First-principles data

formula; symmetry; case; method; remark; calculated band gap [eV]
TiPb2S3Se3; No. 156; using the Sn2TiS3Se3 cell parameters; optPBE-vdW; -; 0.00
AlIn2As3; No. 44; -; DFT-r2SCAN; -; 0.81
CdZn2Pd3Mg3Ba3; No. 8; -; DFT-HSE06; -; 0.00
Zn2MnBa2As2O2; No. 139; -0.5% (001) biaxial strain; TM; -; 0.00
HfNi2P2; I4/mmm; -; DFT-HSE06; -; 0.00
ordered YIn1.5Ga1.5As4; No. 156; -; WC; -; 0.00
SrIr3B2; P6/mmm; on the lattice of BaIr3B2; AM05+U; -; 0.00
AuCs4HCl2; No. 10; -; optB86b-vdW; -; 2.28
ZnSrBaTeO6; No. 8; -; DFT-HSE06; -; 3.06
AlTiRu; No. 107; [110], [001] shear strain component = +4.5%; HSE12; -; 0.00
ordered ScTe0.5S0.5; No. 160; -1% (11-20) biaxial strain; DFT-r2SCAN; -; 0.00
antiperovskite Ca3SnO; Pm-3m; +2.25% biaxial strain in the (110) plane, other dimensions held; r²SCAN+D3(BJ); doubtful: the gap is so narrow that the bands may be crossed or inverted; 0.12
ordered Sc0.5Ga0.5N; No. 129; -; DFT (LDA); -; 0.31
YLaO3; No. 11; -; HSE12s; -; 5.70
CrWN2; Pmm2; -; DFT-PBEsol; -; 0.00
PdCuSr2Cl8; No. 69; -; DFT-PBEsol; not the ground state; 0.00
NbSbP2O10; No. 99; +1.6% (001) biaxial strain; DFT-HSE06; -; 2.94
Ta6Ag3Au; Amm2; -; DFT-r2SCAN; -; 0.00
TlHfS2Cl; P21/m; +3% uniaxial strain along [010], other dimensions held; HISS; -; 2.61
LaRa2PO6; No. 225; -; B1WC; -; 5.88
Ba4Au2CuAgAs4; Imm2; -; HSEsol; -; 0.00
Ga2SbBi; No. 122; -; r²SCAN-L; -; 0.00
Zn3Al3SbAs2Se3; Cm; -; r²SCAN+D3(BJ)-ATM; -; 1.54
SrCO3; R3m; +1% uniaxial strain along [1-100]; DFT-HSE06; -; 6.27
KRbNaAs; No. 216; -; HSE12s; -; 0.31
ordered Cs0.5Rb0.5LiTe; No. 99; -; GW (G₀W₀@r²SCAN); -; 3.76
MnCd2I5Cl; No. 8; -3% [100] uniaxial strain; DFT-HSE06; -; 2.96
Al6GaP2As5; No. 160; -; LC-ωPBE; doubtful: the k-mesh, or the interpolation on it, may be too coarse; 10.21
AlGaNAs; No. 160; [0001], [11-20] shear strain component = +3.6%; DFT (LDA); -; 0.00
In2STe2; No. 9; -; DFT-HSE06; -; 2.00
ordered CdBr1.5Cl1.5; No. 5; P = 1 GPa; DSH; -; 4.95
ordered Zn0.25Hg0.75Se; No. 121; using the CdHg3Se4 cell parameters; DFT-PBEsol; -; 0.00